Computed values

formula  space group  case  method  remark  result  observed
C  Fd-3m  (111) surface, 8.2 Å film, hydrogen-capped  HSE06  -  computed E_g^dir 3.537 eV  bulk C (diamond, Fd-3m): smallest direct gap = 7.3 eV (Γ25'v to Γ15c)
Pb3S2Se  P-3m1  (11-20) surface, 8.4 Å film  LAK  doubtful: it includes the strain energy of another functional's geometry  γ_surf 0.23 J/m²  -
HfS4Sn  Imma  (110) facet, d_slab = 7.8 Å  PBE  -  γ_surf 0.35 J/m²  -
scheelite GeHfO4  -  (001) facet, d_slab = 5.2 Å  HSE06@PBE  -  computed electronic band gap 5.27 eV  -
chalcopyrite AgInTe2  -  (110) facet, d_slab = 6.8 Å  PBEsol  -  γ_surf 0.29 J/m²  -
SrPd2Ge2  I4/mmm  (100) surface, 4.4 Å film  optB88-vdW  -  work function Φ 3.49 eV  -
AlGaIn2P4  R3m  -  HSE03  -  computed widest DOS gap near the Fermi level E_F 1.520 eV; computed electronic gap between occupied and empty levels 1.520 eV  Al0.25Ga0.25In0.5P (alloy, F-43m): band gap = 2.25 eV (disordered alloy, at direct-indirect crossover composition)
hexagonal O3W  P6/mmm  (11-20) facet, d_slab = 8.6 Å  PBEsol  doubtful: the cells may differ in a second way, such as a distortion that only some of them made, so their differences needn't come from the stated change  computed E_g^dir 0.768 eV  bulk O3W (P21/c): smallest direct gap = 3.5 eV (direct optical gap, photoelectrochemical)